crystal & symmetry & case & method & calculated Eg [eV] & experiment \\
\hline
Cd1 O2 Sn1 & P21/m & - & HSE06 & 1.6 & - \\
As1 Sc1 Sr1(100) & I4/mmm & 8.7 Å slab & BEEF-vdW & 0.0 & - \\
Mn3Co & - & (0001) film, about 8 Å thick, with Ir for the outermost Co & HSE06 & 0.0 & - \\
silica & P21/c & - & r²SCAN & 6.3 & SiO2 (amorphous, fused silica): band gap = 9.0 eV (298 K) \\
Ga3 N1 P2(100) & I-4m2 & 3.6 Å slab & HSE06 & 2.0 & - \\
Cd2 Hg1 Se2 Te1 & P3m1 & - & HSE06 & 0.4 & - \\
Cl4 Cs2 F1 Zn1 & P4/mmm & - & PBEsol & 0.0 & - \\
PdNi4S8 & F-43m & - & HSE06 & 0.0 & - \\
Co2 La1 O5 Sr1 & P4/mmm & - & PBEsol & 0.0 & - \\
Pd2 Ta1 & - & (001)-oriented slab, thickness ~12 Å, Pt replacing the outermost Pd atoms & r²SCAN & 0.0 & - \\
Cd3 S2 Se1 Te3 Zn3 & Cm & - & PBEsol & 0.6 & - \\
Ag1 Ru5 Y6 & - & (001)-oriented slab, slab thickness ca. 7 Å, Miller indices {110} in the underlying cubic lattice, Fe substitution at the outermost Ru positions & LDA & 0.0 & - \\
Al1 Ga1 O5 Si1 & Cmc21 & - & PBEsol & 4.2 & - \\
Ti2NbSb & P4/mmm & (110) surface, 12.2 Å film & r2SCAN+SOC & 0.0 & - \\
Cs5CuBi2 & R-3m & (11-20) surface, 16.1 Å film & HISS+SOC & 0.2 & - \\
Ag2 Au4 Pd5(010) & P-1 & 9.6 Å slab & HSEsol & 0.0 & - \\